First-principles data

- ordered Hg0.25Mg0.75S in R3m: PET-OMat-S (machine-learned potential) single-crystal elastic constant C44 16.45 GPa, νH 0.347, polycrystalline longitudinal elastic wave velocity vl 4.729 km s⁻¹, isotropic aggregate VS 2.291 km s⁻¹, Debye temperature ΘD from the average sound velocity 265.6 K